Calculated properties

We ran DFT-HSE06 on Pb2FeOsO6 [R3] (wavelength: 193) and found that its refractive index at 193 nm on HSE06's bands is 2.42 and its birefringence at 193 nm on HSE06's bands is 0.019.
We ran r2SCAN+rVV10 on the (001) Al9Sb7Te3 surface [Cm] (remark: may be polar) and found that its surface energy is 0.33 J/m2.
We ran Boltzmann equation in r2SCAN+rVV10 on Rb4Mg3Hg3Te8 [P-1] and found that its mean width of the phonons, as a share of their frequency, at 300 K by the Boltzmann equation in r2SCAN is 20.42 %.
When the (211) ScNi surface [Pm-3m] (NM calculation) is calculated with DFT-r2SCAN, the work function is 3.30 eV.
We ran DFT-r2SCAN on double perovskite Sr2CdTeO6 and found that its change of the gap with temperature near 300 K at a fixed lattice, with r2SCAN's phonons is -0.783 meV/K.
We ran DFT-r2SCAN on Nd2LuGa5O12 [I-42d] and found that its volume is 12.0 Å³/atom.
When SrPb4Se5 [R-3m] is calculated with strained cells' stresses (r2SCAN+rVV10), the longitudinal modulus, as AMSET was given it is 92 GPa.
We ran r2SCAN+D4 on 1T-germanium ditelluride and found that its formation energy is 0.09 eV/atom.